rMS-RPBEl run on CaPbTe2 (space group R-3m) finished: mean electron mass = 0.21 m_e
MACE-MPA-0 (machine-learned potential) run on BaO₄Sr (space group Cmmm, #65), +1% equibiaxial strain in (100) finished: volume = 16 Å³/atom
optB88-vdW run on CuHfIn (space group P6₃mc, #186) (remark: without LO-TO splitting) finished: top optical phonon = 219 cm-1
PBEsol run on AuBa₂Zn (space group P3m1, #156) (remark: doubtful) finished: mean Fermi velocity = 2.269 10⁵ m/s
GW (G0W0 from r2SCAN) run on tellurium disulfide (space group C2, #5), +3.6% equibiaxial strain in (100) finished: computed band gap = 1.5 eV
HSE06+BSE run on magnesium telluride (space group F4̄3m, #216) finished: refractive index at 589 nm with excitons = 2.756
SevenNet-l3i5 (machine-learned potential) run on CSiTi₂ (space group P4/mmm, #123) finished: volume = 14 Å³/atom
PBEsol run on HgSeTe₂Zn₂ (space group Imm2, #44) (remark: without LO-TO splitting) finished: top optical phonon = 194 cm-1
PBEsol run on GaTaO4 (space group Cmmm) finished: bulk modulus = 206 GPa
r2SCAN+D3(BJ) run on Ga4TeSe2S (space group Pm) finished: energy of formation = -0.6 eV/atom
rVV10 run on BrI₂Sc (space group C2/m, #12) finished: energy of formation = -1.7 eV/atom
HISS run on wurtzite gallium antimonide (space group P6₃mc, #186) (remark: doubtful: it includes the strain energy of another functional's geometry) finished: energy relative to the zinc blende structure = 12.64 meV/atom
PET-MAD-S 1.6+D3(BJ) (machine-learned potential) run on In3Ga2As2Sb3 (space group R3m) finished: volume = 29 Å³/atom
r²SCAN run on AlMo (space group Pmma, #51) finished: volume = 15 Å³/atom
r2SCAN-L run on CrMoV₂ (space group Fm3̄m, #225), +0.75% [110] uniaxial strain finished: volume = 13 Å³/atom
rigid-ion Morse (force field) run on B2 magnesium oxide finished: energy relative to the P63/mmc structure = 418.8 meV/atom